Calculated properties

YPd5As2 in Immm was studied in r2SCAN, where its electronic DOS at the Fermi energy equals 0.54 per eV per atom.

Within r²SCAN shifted to the HSE06 gap with spin–orbit coupling, BiCuP2Se6 in R-3 is found to have an ordinary refractive index at 589 nm of 4.54 and a c-axis refractive index at 589 nm of 3.53.

Ca2Pd3PtSi4 in P-4m2 was studied in r2SCAN (remark: metallic, and in good metals electrons carry most of the heat), where its ratio of bulk to shear moduli (K/G) equals 3.28, its longitudinal speed of sound equals 4.93 km s⁻¹, its shear-wave speed cs equals 2.30 km s⁻¹, its vm equals 2.59 km s⁻¹, its θD equals 297 K and its minimum lattice contribution to the thermal conductivity equals 0.79 W/mK.

Within r2SCAN, Mn2Co2Ir2GaAl in P-4m2 is found to have a shortest Ir–Al distance of 2.56 angstrom, a shortest Mn–Ir distance of 2.56 angstrom, a shortest Co–Ga distance of 2.57 angstrom and a shortest Mn–Co distance of 2.57 angstrom.